DFT results

When HCl* → Cl* + H* on Cl-precovered Ir(111) (6.8 Cl atoms/nm²) (slab cell with a surface area of 1.03 nm²) is calculated with rev-vdW-DF2 (remark: this method missed its lab check on clean surfaces' barriers; it binds differently on the clean surface), the ΔETS relative to the clean surface (gas-phase reference for both) is 0.01 eV.
When the reaction Mo(C6H6)(CO)3* → Mo(cyclo[CCHCHCHCHCH])(CO)3* + H* on Mo(110) precovered with 11.4 O per nm² (1.75 nm² cell) is calculated with rev-vdW-DF2 (remark: this method missed its lab check on clean surfaces' barriers; the layer has a lower arrangement that the search missed; the layer rearranges into a higher form than its reference, and a lower one may exist; the clean surface's cell may differ in width; it binds differently on the clean surface), the ΔETS relative to the clean surface (gas-phase reference for both) is 4.06 eV.
We ran RPBE//rev-vdW-DF2 on the reaction SiCl* + H* → HCl* + Si* on Si-terminated tetragonal MoSi2(112) precovered with 7.3 Si per nm² (slab cell with a surface area of 1.24 nm²) (remark: the barrier may be too high, as the path starts above the reactants' lowest state; the surface itself rearranges; the layer rearranges into a lower form than its reference; the search may have missed a lower arrangement of the layer) and found that its ΔETS relative to the clean surface (gas-phase reference for both) is 0.62 eV.
We ran rev-vdW-DF2 on the reaction RuO2* → RuO* + O* on Ru(0001) precovered with 3.9 CO per nm² (1.02 nm² cell) (remark: this method missed its lab check on clean surfaces' barriers; the clean surface was searched harder than the layer) and found that its ΔETS relative to the clean surface (gas-phase reference for both) is 0.52 eV.
When the reaction Rh(C2H4)2(Cp)* → Rh(C2H4)(Cp)* + C2H4* on Rh(111) precovered with 10.2 O per nm² (slab cell with a surface area of 1.57 nm²) is calculated with optB88-vdW//rev-vdW-DF2 (remark: the same calculation in rev-vdW-DF2 missed its lab check on clean surfaces' barriers; it binds differently on the clean surface), the ΔETS relative to the clean surface (gas-phase reference for both) is -1.19 eV.
When the reaction Ti(cyclo[CCHCHCHCH])* → Ti* + cyclo[CCHCHCHCH]* on Si-terminated C54-TiSi2(111) precovered with 2.2 Ti(Cp) per nm² (slab cell with a surface area of 1.82 nm²) is calculated with rev-vdW-DF2 (remark: this method missed its lab check on clean surfaces' barriers; only an estimate, as no saddle converged; the clean surface's cell may differ in width), the ΔETS relative to the clean surface (gas-phase reference for both) is 0.45 eV.
When the reaction HI* → H* + I* on Al-terminated θ-CuAl2(001) precovered with 13.7 O per nm² (slab cell with a surface area of 1.46 nm²) is calculated with optB88-vdW//rev-vdW-DF2 (remark: the same calculation in rev-vdW-DF2 missed its lab check on clean surfaces' barriers; the layer has a lower arrangement that the search missed; the barrier may be far too high, as the path may not begin at the reactant's lowest pose; the saddle has no imaginary mode on a rigid slab; the surface itself rearranges; counts from the reactant's rearranged layer; the top may be too high, as its layer is in a higher form than the reactant's; may include a further rebuilding of the surface; the saddle is mainly another motion than the bond's breaking; it binds differently on the clean surface), the ΔETS relative to the clean surface (gas-phase reference for both) is 1.51 eV.
When the reaction Ni(iPr-amd)2* → Ni(CH3CH(CH2)NC(CH3)NCH(CH3)CH3)(iPr-amd)* + H* on Al/Ni-terminated NiAl(110) precovered with 0.6 iPr-amd per nm² (1.64 nm² cell, iPr-amd: N,N'-diisopropylacetamidinate) is calculated with rev-vdW-DF2 (remark: this method missed its lab check on clean surfaces' barriers; the clean surface was searched harder than the layer), the ΔETS relative to the clean surface (gas-phase reference for both) is 0.44 eV.
We ran r2SCAN+rVV10//rev-vdW-DF2 on the reaction Co(CH3NC(CH3)NCH2)* → Co* + CH3NC(CH3)NCH2* on Co/Si-terminated CoSi(100) precovered with 6.8 SiCl per nm² (slab cell with a surface area of 1.17 nm²) (remark: the same calculation in rev-vdW-DF2 missed its lab check on clean surfaces' barriers; the layer has a lower arrangement that the search missed; the saddle has no imaginary mode on a rigid slab; the energy of spin polarization is rev-vdW-DF2's; the layer rearranges into a lower form than its reference; the slab's lower magnetic state isn't used; it binds differently on the clean surface) and found that its ΔETS relative to the clean surface (gas-phase reference for both) is -0.48 eV.